Calculated properties

Ru(CO)₄(ads) on RuAl(100) (Al-term., 5.6 CH₃/nm² preadsorbed), surface cell area 1.07 nm²
functional: r²SCAN+rVV10//rev-vdW-DF2
remark: the same calculation in rev-vdW-DF2 missed its lab check on clean surfaces; the layer rearranges into a higher form than its reference, and a lower one may exist; it may split as it lands
change in adsorption energy from the clean surface (positive if weaker): 1.01 eV

amorphous In-Ga-Zn-O (In:Ga:Zn = 3:1:2), O atom (of those within 4 Å) whose 1s level changes most at an O vacancy holding two H (charge 0)
functional: LAK on r²SCAN geometries
remark: such values missed their lab check; a learned potential made the glass; some sites include a lasting rearrangement of the glass
size of the quadrupole coupling C_Q of ¹⁷O (mean over 8 sites): 3.25 MHz
size of the quadrupole coupling C_Q of ¹⁷O (lowest of 8 sites): 1.50 MHz
size of the quadrupole coupling C_Q of ¹⁷O (highest of 8 sites): 5.59 MHz
scatter (1σ) of the size of the quadrupole coupling C_Q of ¹⁷O (over 8 sites): 1.39 MHz

amorphous In-Ga-Zn-O (In:Ga:Zn = 2:1:3), O atom (bonded to 2 In and 1 Zn at 2.02 to 2.23 Å), no defects, quench #4
functional: r²SCAN with semicore states
remark: such values missed their lab check; a learned potential made the glass
quadrupole coupling C_Q of ¹⁷O: 4.40 MHz

hydroxylated β-Ga₂O₃ substrate, (010) face, OH site density 5.8 nm^-2 (terminal) and 5.8 nm^-2 (bridging), reaction O-H* + Ta(NMe2)5 → O-Ta(NMe2)4* + HNMe2 (first ligand exchange), 1.37 nm² surface cell
functional: transition-state theory on HSE06-D3(BJ)//r²SCAN+rVV10
remark: r2SCAN+rVV10 missed its lab check on barriers
log10 of the rate constant of crossing the barrier in s⁻¹ (from the adsorbed state, 100 °C): 7.0
log10 of the rate constant of crossing the barrier in s⁻¹ (from the adsorbed state, 200 °C): 8.0
log10 of the rate constant of crossing the barrier in s⁻¹ (from the adsorbed state, 300 °C): 8.7
log10 of the rate constant of crossing the barrier in s⁻¹ (from the adsorbed state, 400 °C): 9.2